Computed values

A Pd substitutional on Sn in rutile tin dioxide (P4₂/mnm) (charge -1, spin 1/2, about C2h symmetry, nucleus: Sn with 6 O at 2.00 to 2.08 Å, 3.19 Å from the atom with the most spin, mean of 2 alike) was studied in HSE06, where its N↑ − N↓ in the atom's Voronoi cell equals 0.002 electrons, its s-orbital spin population in the atom's PAW sphere equals -0.002 electrons and its integrated p spin density inside the atomic PAW sphere equals 0.002 electrons.
Within HSE06, La on Zr's site next to Si on Hf's site in HfZrO4 (Pc) (polar orthorhombic phase, Hf and Zr in alternate (001) planes, charge 0, spin 1/2, about C1 symmetry, nucleus: Si with 4 O at 1.66 to 1.70 Å, part of the defect, 2.81 Å from the atom with the most spin) (remark: a lower, rearranged state exists) is found to have a N↑ − N↓ in the atom's Voronoi cell of -0.002 electrons, an integrated p spin density inside the atomic PAW sphere of -0.001 electrons and an integrated d spin density inside the atomic PAW sphere of -0.001 electrons.
Within DD-PBE0 on HSE06 geometries, the H-Si pair (Hᵢ–Si_La) in hexagonal lanthanum oxide (P3̄m1) (charge +1, spin 1/2, about C1 symmetry, nucleus: La with 7 O at 2.40 to 2.85 Å, 3.84 Å from the atom with the most spin) (remark: this charge is never the stable one; probably depends on the cell's size) is found to have a N↑ − N↓ in the atom's Voronoi cell of 0.129 electrons.
Mg on Si's site in 3C-SiC (F-43m) (3C polytype, charge 0, spin 1, about C3v symmetry, nucleus: Si with 4 C at 1.86 to 1.89 Å, 1.86 Å from the atom with the most spin, mean of 6 alike) was studied in HSE06, where its N↑ − N↓ in the atom's Voronoi cell equals 0.005 electrons, its s-orbital spin population in the atom's PAW sphere equals -0.002 electrons, its integrated p spin density inside the atomic PAW sphere equals -0.003 electrons and its integrated d spin density inside the atomic PAW sphere equals 0.008 electrons.
The Zr-La pair (Zr_Hf–La_Hf) in monoclinic hafnium oxide (charge 0, spin 1/2, about C1 symmetry, nucleus: Hf with 7 O at 2.00 to 2.29 Å, 2.1 Å from the atom with the most spin) was studied in DD-PBE0 on HSE06 geometries, where its N↑ − N↓ in the atom's Voronoi cell equals -0.012 electrons.
Within DD-PBE0 on HSE06 geometries, the Zr-Y pair (Zr_Al–Y_Al) in corundum (alumina) (charge -1, spin 1, about C1 symmetry, nucleus: Zr with 6 O at 2.09 to 2.22 Å, part of the defect and with the most spin) is found to have a N↑ − N↓ in the atom's Voronoi cell of 1.113 electrons.
The Ti-C pair (Ti_Zr–C_O) in monoclinic zirconia (P2₁/c) (charge -1, spin 1/2, on the O site with 4 Zr at a mean 2.21 Å, about C1 symmetry, nucleus: Ti with 6 O at 1.91 to 2.42 Å and 1 C at 1.99 Å, part of the defect, 1.99 Å from the atom with the most spin) was studied in PBEsol on HSE06 geometries (remark: this charge is never the stable one), where its N↑ − N↓ in the atom's Voronoi cell equals -0.012 electrons.
Vanadium in an interstitial position paired with Au on a lattice site in silicon (charge +1, spin 1/2, about C2v symmetry, nucleus: Au with 4 Si at 2.40 to 2.46 Å and 1 V at 2.75 Å, part of the defect, 2.75 Å from the atom with the most spin) was studied in r²SCAN on HSE06 geometries (remark: the ground state is unsure; may be spin-contaminated), where its N↑ − N↓ in the atom's Voronoi cell equals -0.237 electrons.
Within r²SCAN on HSE06 geometries, the Si–vacancy pair (V_C–Si_C) in carbon (Fd3̄m) (charge +1, spin 1/2, about C2h symmetry, nucleus: C with 4 C at 1.52 to 1.55 Å, 1.52 Å from the atom with the most spin, mean of 4 alike) is found to have a N↑ − N↓ in the atom's Voronoi cell of 0.008 electrons.
Within DD-PBE0 on HSE06 geometries, C in an interstitial position in germanium (at the measured lattice, charge +1, spin 1/2, about C2v symmetry, nucleus: Ge with 4 Ge at 2.43 to 2.45 Å, 5.54 Å from the atom with the most spin, mean of 4 alike) is found to have a N↑ − N↓ in the atom's Voronoi cell of 0.012 electrons.
Within DD-PBE0 on HSE06 geometries, a Pd substitutional on Ga in gallium phosphide (charge 0, spin 3/2, about Td symmetry, nucleus: Pd with 4 P at 2.36 Å, part of the defect and with the most spin) (remark: the ground state is unsure) is found to have a N↑ − N↓ in the atom's Voronoi cell of 0.859 electrons.
Within DD-PBE0 on HSE06 geometries, the N-C pair (N_O–C_N) in disilicon dinitride oxide (Cmc2₁) (charge -1, spin 1/2, about C1 symmetry, nucleus: Si with 1 O at 1.63 Å, 2 N at 1.72 to 1.74 Å and 1 C at 1.79 Å, 1.79 Å from the atom with the most spin) is found to have a N↑ − N↓ in the atom's Voronoi cell of 0.021 electrons.
A Fe substitutional on Si in zinc-blende Si₀.₅Ge₀.₅ (an ordered alloy, charge 0, spin 2, about C3v symmetry, nucleus: Fe with 4 Ge at 2.42 to 2.47 Å, part of the defect and with the most spin) was studied in DD-PBE0 on HSE06 geometries, where its N↑ − N↓ in the atom's Voronoi cell equals 3.440 electrons.
Within HSE06, Rh on In's site in bixbyite In2O3 (Ia-3) (charge +2, spin 1, on the In site with 6 O at a mean 2.18 Å, about Ci symmetry, nucleus: Rh with 6 O at 1.87 to 2.03 Å, part of the defect and with the most spin) is found to have a N↑ − N↓ in the atom's Voronoi cell of 1.193 electrons, a s-orbital spin population in the atom's PAW sphere of 0.005 electrons, an integrated p spin density inside the atomic PAW sphere of 0.002 electrons, an integrated d spin density inside the atomic PAW sphere of 1.183 electrons and an atomic f spin population ρf (PAW sphere) of -0.001 electrons.
Within r²SCAN on HSE06 geometries, the P-Hf pair (P_Si–Hf_Si) in beta-silicon nitride (charge 0, spin 1/2, about C1 symmetry, nucleus: Si with 4 N at 1.72 to 1.78 Å, 2.88 Å from the atom with the most spin) (remark: this charge is never the stable one) is found to have a N↑ − N↓ in the atom's Voronoi cell of 0.147 electrons.
The P-F pair (P_Si–F_O) in hafnium silicate (I4₁/amd) (charge -1, spin 1/2, about C1 symmetry, nucleus: Hf with 8 O at 2.04 to 2.29 Å, 3.46 Å from the atom with the most spin) was studied in DD-PBE0 on HSE06 geometries (remark: this charge is never the stable one), where its N↑ − N↓ in the atom's Voronoi cell equals 0.004 electrons.
Within PBEsol on HSE06 geometries, the P-Ga pair (P_Si–Ga_Si) in α-quartz silica (P3₂21) (charge +1, spin 1/2, about C1 symmetry, nucleus: Si with 4 O at 1.59 to 1.69 Å, 1.69 Å from the atom with the most spin) (remark: HSE06, which gave the structure, may spread the hole too far) is found to have a N↑ − N↓ in the atom's Voronoi cell of -0.009 electrons.
Within HSE06, the H-La pair (Hᵢ–La_Zr) in zirconium silicate (I4₁/amd) (charge +1, spin 1/2, about C1 symmetry, nucleus: Si with 4 O at 1.60 to 1.68 Å, 1.68 Å from the atom with the most spin) (remark: this charge is never the stable one) is found to have a N↑ − N↓ in the atom's Voronoi cell of -0.007 electrons, a s-orbital spin population in the atom's PAW sphere of -0.002 electrons and an integrated p spin density inside the atomic PAW sphere of -0.006 electrons.
Within DD-PBE0 on HSE06 geometries, Hf on Al's site next to a vacancy of Al in wurtzite AlN (P63mc) (charge 0, spin 1, about Cs symmetry, nucleus: Hf with 5 N at 1.95 to 2.60 Å, part of the defect, 4.3 Å from the atom with the most spin) is found to have a N↑ − N↓ in the atom's Voronoi cell of 0.004 electrons.
The H-Si pair (Hᵢ–Si_Ga) in gallium arsenide (charge +1, spin 1/2, about C3v symmetry, nucleus: Ga with 4 As at 2.44 to 2.46 Å, 5.88 Å from the atom with the most spin, mean of 3 alike) was studied in r²SCAN on HSE06 geometries (remark: this charge is never the stable one), where its N↑ − N↓ in the atom's Voronoi cell equals 0.013 electrons.
N on P's site next to a vacancy of In in zinc-blende InP (F-43m) (charge -2, spin 1/2, about Cs symmetry, nucleus: P with 3 In at 2.55 to 2.56 Å, with the most spin) was studied in DD-PBE0 on HSE06 geometries, where its N↑ − N↓ in the atom's Voronoi cell equals 0.698 electrons.
The Zn-Hf pair (Zn_Ga–Hf_Ga) in beta-gallium oxide (charge +1, spin 1/2, on the Ga site with 4 O at a mean 1.84 Å and the Ga site with 6 O at a mean 2.00 Å, about C1 symmetry, nucleus: Ga with 6 O at 1.92 to 2.06 Å, 2.02 Å from the atom with the most spin) was studied in DD-PBE0 on HSE06 geometries, where its N↑ − N↓ in the atom's Voronoi cell equals -0.005 electrons.
An Ir substitutional on Ti in rutile titanium dioxide (charge 0, spin 1/2, about C2h symmetry, nucleus: Ti with 6 O at 1.92 to 1.99 Å, 3.59 Å from the atom with the most spin, mean of 4 alike) was studied in DD-PBE0 on HSE06 geometries, where its N↑ − N↓ in the atom's Voronoi cell equals 0.006 electrons.
Within r²SCAN on HSE06 geometries, Ti on Y's site in cubic Y2O3 (Ia-3) (charge +2, spin 1/2, on the Y site with 6 O at a mean 2.28 Å, about C1 symmetry, nucleus: Ti with 5 O at 1.85 to 2.13 Å, part of the defect, 2.93 Å from the atom with the most spin) is found to have a N↑ − N↓ in the atom's Voronoi cell of -0.016 electrons.
Within PBEsol on HSE06 geometries, an Ir substitutional on Ti in tetragonal strontium titanate (charge +2, spin 3/2, about C1 symmetry, nucleus: Ir with 6 O at 1.89 to 1.92 Å, part of the defect and with the most spin) (remark: some of the distortion may be the host's own) is found to have a N↑ − N↓ in the atom's Voronoi cell of 1.368 electrons.